Compound & Space group & Theory & Remark & Result \\
\hline
CuNiSi & #194 & r²SCAN & - & modulus of the copper nuclear quadrupole coupling e²Qq/h 5.83 MHz; maximum copper nuclear quadrupole resonance (NQR) frequency 2.92 MHz; V_zz at the Si nucleus 2.96 ×10²¹ V/m²; η of the EFG at Si 0.00 \\
MnLa2BaS5 & #140 & r²SCAN & - & average spin moment per Mn atom including induced moments 4.96 μ_B \\
ZnPt6Mn & #123 & r²SCAN & metallic, and in good metals electrons carry most of the heat & Pugh's ductility index (B/G) 2.75; longitudinal sound velocity 4.36 km/s; transverse acoustic velocity 2.16 km/s; Debye sound velocity v_D 2.42 km/s; Debye temperature 294 K; glass limit of κ_lat 0.80 W/(m·K) \\
Fe2IrPd & Pmmm & r²SCAN & - & avg. Bader vol. (Fe) 10.1 Å3; avg. Bader vol. (Ir) 17.7 Å3; avg. Bader vol. (Pd) 16.3 Å3 \\